Compound & Method & Re(ε) at 633 nm & Imaginary part of the dielectric function at 633 nm \\
\hline
full-Heusler Co$_{2}$GaMn & r2SCAN meta-GGA & 13 & 17 \\